DFT results

clean ruthenium (0001) versus OH-terminated amorphous SiO2 (4.1 OH/nm²), initial uptake of (benzene)(1,3-cyclohexadiene)ruthenium after the inhibitor bis(dimethylamino)dimethylsilane (100 Pa; a layer with a one-molecule gap in each cell wherever it stays), at 10 Pa precursor | transition-state theory on r2SCAN+rVV10 (no better than guessing on published processes) (remark: this method missed its lab check on sticking probabilities; first steps on ideal surfaces, not a film's selectivity; one patch of a glass that a learned potential made; the limits are for a further step that takes 1 s or no time; the slab has a lower form; this approach missed its lab check on selectivity; uptake on Ru(0001) may be too high; uptake on SiO2 is rough) | lower limit of log10 of the uptake-rate ratio Ru(0001)/SiO2 at 350 °C 14.9 | upper limit of the common logarithm of the uptake rate on Ru(0001) divided by that on SiO2, 350 °C 17.4